DFT results

Al<sub>3</sub>AsSe<sub>3</sub> (Cmc2<sub>1</sub>), silicon on the aluminum site by the study of a defect (r2SCAN+rVV10, against HSE06's band edges, with one trapped carrier's self-interaction removed) -> defect formation energy at mid-gap under the most favorable growth conditions 0.92 eV
MgBeTe<sub>2</sub> (I-42d), antimony on the tellurium site by the study of a defect (r2SCAN+rVV10, against HSE06's band edges) -> defect formation energy at mid-gap under the most favorable growth conditions 0.83 eV
ZnBe4Se5 (C2), Li on Be's site by the study of a defect (r2SCAN+rVV10, against HSE06's band edges, with one trapped carrier's self-interaction removed) -> defect formation energy at mid-gap under the most favorable growth conditions -0.25 eV
α-hafnium molybdate, ruthenium interstitial defect by the study of a defect (r2SCAN+rVV10, against HSE06's band edges) -> defect formation energy at mid-gap under the most favorable growth conditions 0.83 eV, formation energy of interstitial Ru at mid-gap, referenced to elemental Ru 0.36 eV
Al<sub>2</sub>Si<sub>2</sub>O<sub>7</sub> (C2/c), fluorine on the oxygen site by the study of a defect (r2SCAN, against HSE06's band edges) -> defect formation energy at mid-gap under the most favorable growth conditions 0.71 eV
RbKNaBiTe<sub>3</sub> (P2<sub>1</sub>3), hydrogen interstitial defect by the study of a defect (r2SCAN+rVV10, against HSE06's band edges) -> defect formation energy at mid-gap under the most favorable growth conditions 1.56 eV, formation energy of H_i⁺ at the VBM 0.42 eV
Mg<sub>3</sub>AsI<sub>3</sub> (P-3m1), hydrogen interstitial defect by the study of a defect (r2SCAN+rVV10, against HSE06's band edges) -> defect formation energy at mid-gap under the most favorable growth conditions 1.73 eV
Ba<sub>2</sub>GaTaO<sub>6</sub> (Fm-3m), copper interstitial defect by the study of a defect (r2SCAN, against HSE06's band edges) -> defect formation energy at mid-gap under the most favorable growth conditions 4.67 eV, formation energy of interstitial Cu at mid-gap, referenced to elemental Cu 4.67 eV
Zn8In7AlS16Cl8 (P2), Li on Zn's site by the study of a defect (r2SCAN, against HSE06's band edges, with one trapped carrier's self-interaction removed) -> defect formation energy at mid-gap under the most favorable growth conditions 0.77 eV
orthorhombic antiperovskite Ca<sub>3</sub>GeO (Pnma), hydrogen interstitial defect by the study of a defect (r2SCAN, against HSE06's band edges) -> defect formation energy at mid-gap under the most favorable growth conditions 1.25 eV
Zn<sub>4</sub>Ga<sub>3</sub>Al<sub>5</sub>O<sub>16</sub> (P2), gold interstitial defect by the study of a defect (r2SCAN, against HSE06's band edges) -> defect formation energy at mid-gap under the most favorable growth conditions 6.14 eV, formation energy of interstitial Au at mid-gap, referenced to elemental Au 6.14 eV
Ag2ZrSiO5 (Pnma), N on O's site by the study of a defect (r2SCAN, against HSE06's band edges) -> defect formation energy at mid-gap under the most favorable growth conditions 5.27 eV